DFT results

formula & space group & method & result \\
\hline
AlLiMg$_{2}$S$_{4}$ & Pmn2$_{1}$, orthorhombic & DFT (PBE) & net spin moment 0.00 Bohr magnetons per atom \\
Li4NiCu7Si4 & P-43m & the RPA on formation and cohesion (on PBEsol's orbitals) & formation energy E$_{f}$ at the RPA level -0.23 eV atom⁻¹ \\
B$_{2}$CaHfO$_{6}$ & R$\bar{3}$, rhombohedral & DFT (PBE) & density 4.83 g cm⁻³; energy relative to competing phases -6 meV atom⁻¹; E$_{coh}$ per atom 6.91 eV atom⁻¹ \\
AgCaCuO$_{4}$ & C2/c, monoclinic & DFT (r2SCAN) & volume 11.8 A^3/atom \\